Calculated properties

Within r²SCAN+rVV10, the (11-20) face of Pt2PdNi4 [R3m, no. 160] (5.3 Å thick) is found to have a density of states within about 0.2 eV of the Fermi level of 0.682 states/eV per atom, a spin polarisation near the Fermi level of -42.74 % and a largest spin moment on one atom of 1.273 μB.